{"formula": "Ge(111) with a single hydrogen atom chemisorbed on each first-layer germanium atom", "case": "etch step (*Ge)GeF3 + HCl(g) → *GeH + GeClF3(g) (HCl breaking the last Ge-Ge back bond; once the site has reacted with 2 HF), periodic slab with a lateral area of 1.25 nm²", "xc": "r2SCAN+rVV10", "remark": "this method missed its lab check on barriers", "activation energy E_a with respect to the adsorbed reactant state [eV]": 1.79, "transition state energy E_TS referenced to the free reactants [eV]": 1.47}
{"formula": "amorphous SiO2 with 4.1 OH per nm²", "case": "etch step (*O)Si(OH)3 + H2O(g) + NH3(g) → *OH + NH3(g) + Si(OH)4(g) (H2O breaking the last Si-O back bond, with NH3 as the proton's relay; once the site has reacted with 2 H2O), at the Si that starts bonded to O at 1.60, O at 1.61, O at 1.63 and O at 1.64 Å, whose 1.63 Å bond breaks, 1.45 nm² cell", "xc": "rev-vdW-DF2//r2SCAN+rVV10", "remark": "r2SCAN+rVV10 missed its lab check on barriers; a higher saddle may lie on the way; one patch of a glass that a learned potential made; one site of one small amorphous model; the reference surface relaxed to a lower form; the surface is metastable, as it has a lower form", "activation energy E_a with respect to the adsorbed reactant state [eV]": 1.14, "transition state energy E_TS referenced to the free reactants [eV]": -0.34, "activation barrier in the backward direction from an intermediate [eV]": 1.01, "overall E_a (max. rise from any state to a later one, incl. desorption) [eV]": 2.27}
{"formula": "otherwise clean Si(111)-2×2 with adatoms", "case": "reaction F* + H* → HF(g) (recombinative desorption) at an adatom and the nearest rest atom (Si-F and Si-H), 1.54 nm² cell", "xc": "RPBE//r2SCAN+rVV10", "remark": "r2SCAN+rVV10 missed its lab check on barriers", "activation energy [eV]": 2.64, "E_b,rev referenced to the adsorbed products [eV]": 0.37, "effective energy barrier including the desorption step (largest climb from any state to any later state) [eV]": 2.64}
{"formula": "β-Si3N4(0001) with 6.0 NH2 and 6.0 NH per nm²", "case": "reaction Ta-N-H* + AlCl3 → Ta-N-AlCl2* + HCl (next cycle's ligand exchange; following N-H* + TaCl5 → N-TaCl4* + HCl and then N-TaCl4* + NH3 → N-TaCl3(NH2)* + HCl and then N-TaCl3(NH2)* + NH3 → N-TaCl2(NH2)2* + HCl and then N-TaCl2(NH2)2* + NH3 → N-TaCl(NH2)3* + HCl and then N-TaCl(NH2)3* + NH3 → N-Ta(NH2)4* + HCl; the grafted Ta is bonded to one NH of the surface), 1.50 nm² cell", "xc": "HSE06-D3(BJ)//r2SCAN+rVV10", "remark": "r2SCAN+rVV10 missed its lab check on barriers; a higher saddle may lie on the way; a lower path may exist", "barrier height above an intermediate [eV]": 1.37, "transition state energy E_TS referenced to the non-interacting reactants [eV]": -1.60, "reverse activation barrier E_a,r with respect to the adsorbed products [eV]": 1.05}
{"formula": "hydroxylated wurtzite ZnO(0001) surface with a bridging OH density of 5.6 nm⁻²", "case": "reaction O-H* + InCp → O-In* + CpH (first ligand exchange), 1.08 nm² slab cell", "xc": "RPBE//r2SCAN+rVV10", "remark": "r2SCAN+rVV10 missed its lab check on barriers; the polar slab has an unscreened field", "energy barrier measured from the adsorbed state [eV]": 1.13, "relative energy of the transition state (zero = separated reactants) [eV]": 0.59, "E_b,rev referenced to the adsorbed products [eV]": 0.19, "effective energy barrier including the desorption step (largest climb from any state to any later state) [eV]": 1.13}
{"formula": "unpassivated, adsorbate-free Ge(001) surface, 2×1", "case": "reaction SiH2Cl2(g) → SiHCl2* + H* (dissociative adsorption; SiHCl2 goes to the B atom and H to the Ge atom) at the two atoms of one dimer (bare Ge and bare B), 2.56 nm² slab cell", "xc": "HSE06-D3(BJ)//r2SCAN+rVV10", "remark": "r2SCAN+rVV10 missed its lab check on barriers; a higher saddle may lie on the way; one fragment hasn't reached its own site; the saddle covers only a later part of the step", "activation barrier from the start of the path [eV]": 0.34, "relative energy of the transition state (zero = separated reactants) [eV]": -0.73}
{"formula": "Al2SiO5 (amorphous)", "case": "reaction Al-O + NH3 → Al-NH2 + H-O of one molecule with one Al-O bond, for cleavage of one 1.72 Å bond chosen for its low transition- and final-state energies, with attack on Al bound to 4 O and the leaving O bridging 2 Al at 169°", "xc": "rev-vdW-DF2 on r2SCAN+rVV10 geometries", "remark": "barely checked against measurements; a learned potential made the glass; other bonds change too; probably about 0.2 eV too low, to judge by coupled cluster on molecules; the search is unsure in glasses with a metal; includes the molecule's move from another atom, where it may react more easily; the attacked bond doesn't fully break", "E_act with respect to the molecule's most favorable state next to the bond [eV]": 1.40}
{"formula": "hydroxylated m-HfO2(-111) with 2.3 terminal and 2.3 bridging OH per nm²", "case": "reaction OH* + MeOH → OMe* + H2O (surface group's replacement), periodic cell with a 1.31 nm² cross section", "xc": "rev-vdW-DF2//r2SCAN+rVV10", "remark": "not checked against measurements; the barrier may be largely the molecule's release from another site", "reaction barrier with respect to the adsorbed initial state [eV]": 0.38, "transition state energy E_TS referenced to the non-interacting reactants [eV]": -0.94, "reverse activation barrier E_a,r with respect to the adsorbed products [eV]": 0.08, "overall E_a (max. rise from any state to a later state, incl. desorption) [eV]": 1.30}
{"formula": "As2Se3 (amorphous)", "case": "reaction As-As + HF → As-F + H-As of one molecule with one As-As bond, for the bond with the lowest-lying transition state identified", "xc": "PBE0-D3(BJ) on r2SCAN+rVV10 geometries", "remark": "barely checked against measurements; a learned potential made the glass; probably about 0.2 eV too low, to judge by coupled cluster on molecules", "E_act with respect to the molecule's most favorable state next to the bond [eV]": 1.36}
{"formula": "otherwise unpassivated GaN(11-20) surface", "case": "reaction H2(g) + C2H5* → H* + C2H6(g) (exchange with a surface group; the molecule's H atom bonds to the surface group's C atom, and the rest of the molecule stays on the surface) at a surface Ga atom, co-adsorbed H on an adjacent N, slab supercell with 1.14 nm² surface area per side", "xc": "rev-vdW-DF2//r2SCAN+rVV10", "remark": "not checked against measurements", "energy barrier measured from the adsorbed state [eV]": 1.07, "relative energy of the transition state (zero = separated reactants) [eV]": 0.96, "E_b,rev referenced to the adsorbed products [eV]": 1.02, "effective energy barrier including the desorption step (largest climb from any state to any later state) [eV]": 1.07}
{"formula": "(111)-oriented bixbyite Y2O3 with a clean surface", "case": "ligand transfer O* + COF2 → O-COF* + F*, which hands F to a top Y atom (originally bonded to 5 O), lateral cell area of 1.94 nm²", "xc": "rev-vdW-DF2//r2SCAN+rVV10", "remark": "not checked against measurements; a higher saddle may lie on the way; the saddle covers only a later part of the step", "energy barrier from the adsorbed state [eV]": 0.71, "apparent activation barrier relative to the separated reactants [eV]": -1.27}
{"formula": "clean (110) surface of GaSb", "case": "reaction Ga(CH3)3(g) → Ga(CH3)2* + CH3* (dissociative adsorption; Ga(CH3)2 goes to the Sb atom and CH3 to the Ga atom) at two bonded surface atoms (bare Ga and bare Sb), 1.58 nm² slab cell", "xc": "ωB97M-V//r2SCAN+rVV10", "remark": "r2SCAN+rVV10 missed its lab check on barriers", "energy barrier measured from the adsorbed state [eV]": 0.18, "relative energy of the transition state (zero = separated reactants) [eV]": -0.67, "reverse activation energy [eV]": 0.67, "ΔE‡_overall, largest rise from any state to a subsequent one [eV]": 0.18}